DFT results

[DFT (r2SCAN)] Mg8 Pt2 Sn1 [C2/m]: weight loss as magnesium in the first decomposition step = 13.8 %